Task: estimate the r²SCAN result for BaMn2O4 in P21/m.
Answer: rigidity modulus 40 GPa and elastic modulus (E) 105 GPa

Q: What does r²SCAN give for Na2BaSi2O6 in P21?
A: The rigidity modulus is 30 GPa and the elastic modulus (E) is 79 GPa.

Q: What does r2SCAN+rVV10 give for Cd3SeS2 in Fdd2?
A: The rigidity modulus is 16 GPa and the elastic modulus (E) is 43 GPa.

Q: What does r2SCAN+rVV10 give for BiSc3Te2 in Immm?
A: The rigidity modulus is 37 GPa and the elastic modulus (E) is 93 GPa.

Task: estimate the r2SCAN+rVV10 result for Zr3AlC in Pm-3m.
Answer: rigidity modulus 87 GPa and elastic modulus (E) 217 GPa

Q: What does r²SCAN give for MgTiN2 in I-42d?
A: The rigidity modulus is 65 GPa and the elastic modulus (E) is 170 GPa.

Q: What does r2SCAN+D4 give for cinnabar (HgS) in P3221?
A: The rigidity modulus is 13 GPa and the elastic modulus (E) is 33 GPa.

Q: What does r²SCAN give for BaSrLaBiO6 in P-1?
A: The rigidity modulus is 51 GPa and the elastic modulus (E) is 133 GPa.

Task: estimate the r2SCAN+rVV10 result for ZrNi3As2 in C2/m.
Answer: rigidity modulus 62 GPa and elastic modulus (E) 167 GPa

Q: What does r²SCAN give for BaYCuSe3 in Cmcm?
A: The rigidity modulus is 26 GPa and the elastic modulus (E) is 66 GPa.

Task: estimate the r²SCAN result for NbCuAl2 in P4/mmm.
Answer: rigidity modulus 95 GPa and elastic modulus (E) 235 GPa

Task: estimate the r²SCAN result for Ge2IrSi21O48 in C2.
Answer: rigidity modulus 40 GPa and elastic modulus (E) 90 GPa

Task: estimate the r²SCAN result for BaAl2Se4 in Cccm.
Answer: rigidity modulus 18 GPa and elastic modulus (E) 45 GPa

Task: estimate the r2SCAN+rVV10 result for Er2Mo2C3 in C2/m.
Answer: rigidity modulus 114 GPa and elastic modulus (E) 282 GPa

Q: What does r²SCAN give for Ba3PtGa2 in Pnma?
A: The rigidity modulus is 8 GPa and the elastic modulus (E) is 21 GPa.

Q: What does r²SCAN give for Mg2Ag5Ga3 in C2/c?
A: The rigidity modulus is 26 GPa and the elastic modulus (E) is 70 GPa.

Task: estimate the r²SCAN result for Mn5B3 in I4/mcm.
Answer: rigidity modulus 167 GPa and elastic modulus (E) 389 GPa

Task: estimate the GGA-PBEsol result for BaPt in P63/mmc.
Answer: rigidity modulus 20 GPa and elastic modulus (E) 54 GPa

Q: What does r2SCAN+rVV10 give for Zr5Sn4 in P63/mcm?
A: The rigidity modulus is 71 GPa and the elastic modulus (E) is 177 GPa.

Q: What does r²SCAN give for In8W(PF6)7F6 in P-1?
A: The rigidity modulus is 3 GPa and the elastic modulus (E) is 9 GPa.

Task: estimate the r²SCAN result for KC4O3N2H4I in P21/c.
Answer: rigidity modulus 5 GPa and elastic modulus (E) 14 GPa

Q: What does r²SCAN give for ScPt in Pnma?
A: The rigidity modulus is 39 GPa and the elastic modulus (E) is 107 GPa.

Q: What does r²SCAN give for CaMgF4 in C2/c?
A: The rigidity modulus is 43 GPa and the elastic modulus (E) is 111 GPa.

Task: estimate the r²SCAN result for V6MnGe in Pmna.
Answer: rigidity modulus 95 GPa and elastic modulus (E) 242 GPa

Q: What does r2SCAN+rVV10 give for Sc4AsS2 in Cmcm?
A: The rigidity modulus is 51 GPa and the elastic modulus (E) is 131 GPa.

Task: estimate the r²SCAN result for CrCo4 in I4/m.
Answer: rigidity modulus 105 GPa and elastic modulus (E) 258 GPa

Q: What does r2SCAN+rVV10 give for SrRhSn4 in Cmcm?
A: The rigidity modulus is 22 GPa and the elastic modulus (E) is 59 GPa.

Task: estimate the r2SCAN+U result for Li4Mn3OF11 in P1.
Answer: rigidity modulus 25 GPa and elastic modulus (E) 64 GPa

Task: estimate the r²SCAN result for Sr3Au4Ga4 in Immm.
Answer: rigidity modulus 22 GPa and elastic modulus (E) 58 GPa

Task: estimate the r2SCAN+rVV10 result for Ag2CdGeS4 in Pc.
Answer: rigidity modulus 14 GPa and elastic modulus (E) 40 GPa

Task: estimate the r2SCAN+rVV10 result for Ba2Zn5Ge3 in P4mm.
Answer: rigidity modulus 38 GPa and elastic modulus (E) 95 GPa

Q: What does r²SCAN give for KGe3As3 in Pnma?
A: The rigidity modulus is 15 GPa and the elastic modulus (E) is 36 GPa.